## Fe$_4$ZrHf$_3$ (space group P4/mmm, no. 123), osmium incorporated on the iron sublattice (Os$_{Fe}$) (next to 4 Hf and 4 Zr), 1 out of 16
HSEsol results
density of states within about 0.4 eV of the Fermi level: 0.140 states/eV per atom